Compound  System  Method  Remark  Result
antiferrodistortive strontium titanium trioxide  Tc substituting for Ti, charge +1, spin 1, about C1 symmetry, nucleus: Tc with 6 O at 1.89 to 2.01 Å, part of the defect and with the most spin  r²SCAN on HSE06 geometries  some of the distortion may be the host's own  net spin on the atom (in its Voronoi cell) 1.376 electrons
oxidation of the SiGe model compound SiH₂(GeH₃)–H at the Si–H bond with ClO⁻ in aqueous solution  1 M etchant, +3 explicit H2O, multi-step oxidation  PBE0-D3(BJ)/SMD//B3LYP-D4  this method missed its lab check; the change with temperature is unreliable; only the oxidant's O transfer was searched, and its Cl transfer may be much faster  log10 of the Eyring rate per bond in s⁻¹ (80 °C, 1 mol/L of etchant) 1.2